| formula | symmetry | method | modulus of rigidity (G) [GPa] | Young's modulus E [GPa] |
|---|---|---|---|---|
| Co4ZnS5 | I-4m2 | r²SCAN | 36 | 92 |
| Sn2Mn3Ti3 | Pn-3m | r²SCAN | 43 | 113 |
| Al2GaScO6 | R3 | r²SCAN | 117 | 299 |
| WInN3 | P21 | r²SCAN | 28 | 73 |